## hexagonal AlCu (space group #187), uniaxial [1-100] strain of +1%
LDA results
remark: doubtful
σ<sub>uniaxial</sub> (tensile > 0): 1.278 GPa

## tetragonal AgCuIn<sub>4</sub> (space group #97), uniaxial [001] strain of +3%
LDA results
remark: doubtful
σ<sub>uniaxial</sub> (tensile > 0): 0.804 GPa

## MgCd3O4 (space group P3m1), +0.5% uniaxial strain along [0001]
PBE results
σ<sub>uniaxial</sub> (tensile > 0): 0.409 GPa

## orthorhombic K<sub>4</sub>O<sub>5</sub>Sb<sub>2</sub> (space group #38), uniaxial ε_[001] = -3.6%, ε<sub>⊥</sub> = 0
PBE results
σ<sub>uniaxial</sub> (tensile > 0): -1.680 GPa

## AgInSn2 (space group P-6m2), -3% uniaxial strain along [11-20], other dimensions held
PBEsol results
σ<sub>uniaxial</sub> (tensile > 0): -2.131 GPa

## monoclinic ordered Hf<sub>0.5</sub>Ti<sub>0.5</sub>O<sub>2</sub> (space group #12), uniaxial [010] strain of +3%
PBEsol results
σ<sub>uniaxial</sub> (tensile > 0): 7.578 GPa

## trigonal S<sub>5</sub>Se<sub>3</sub>Sn<sub>3</sub>Ti (space group #156), uniaxial [1-100] strain of +1.2%
PBE+D3(BJ) results
σ<sub>uniaxial</sub> (tensile > 0): 1.280 GPa

## α-HNaO, uniaxial [100] strain of -1.5%
LAK results
σ<sub>uniaxial</sub> (tensile > 0): -1.266 GPa